DD-PBE0 on HSE06 geometries gives the beryllium–arsenic complex (Be(Ga)–As(Ga)) in GaAs (q = 0, S = 1/2, approximate Cs symmetry) a total spin population on the As atoms of 0.83 electrons, a total spin population on the Be atoms of 0.01 electrons and a total spin population on the Ga atoms of 0.15 electrons.